First-principles data

bare (100) face of MgO, surface Mg atom (bonded to 5 O; 2.2 Å below the adsorbate-free surface's top heavy atom) beside intact adsorbed SiCl4, areal coverage of 0.71 per square nanometer by r2SCAN on r2SCAN+rVV10 geometries (remark: a bond of the surface opens) => Bader charge on Mg in the ground state 1.66 e, Bader atomic charge q(Mg) in the core-hole final state, hole charge counted 2.26 e